[PBE0] monoclinic SnSr₃Ba₂S₆ (No. 5): computed bandgap = 3.44 eV
[r2SCAN] (10-10)-oriented hexagonal CuZr₆Te₂ surface (No. 189), 6.6 Å film: computed bandgap = 0.00 eV